First-principles data

1. Lu2BaO4 in Fd-3m, cubic: r²SCAN unit cell dimension a 9.788 Å, crystal density 7.810 g/cc, nearest-neighbor distance averaged over all atoms 2.289 Å
2. Ti3Mo2 in R-3m: r²SCAN D(E) averaged from about 0.2 eV below to about 0.2 eV above E_F 1.178 states/eV per atom
3. Cu3Ag2Ge in R-3m, rhombohedral: SG4 V/N 13.8 Å^3/atom
4. MgPt2Ni in C2/m: r²SCAN+rVV10 V/N 13.9 Å^3/atom
5. V2Co in I4/mcm: HSE06 V/N 12.2 Å^3/atom
6. Al4Cu3Ni in P4/mmm, tetragonal: MACE-MPA-0 (machine-learned potential) (remark: doubtful: it relaxed to a cell whose proportions differ from the given one's by over 8%; without LO-TO splitting) highest-frequency Γ mode without LO–TO splitting 305 cm-1
7. Rb4SSe in R-3m: PBEsol ε(0) 6.2
8. SiP in R3m: r²SCAN+rVV10 wavenumber of the lowest-lying optical phonon at the Brillouin zone centre (negative if imaginary) 110.7 cm-1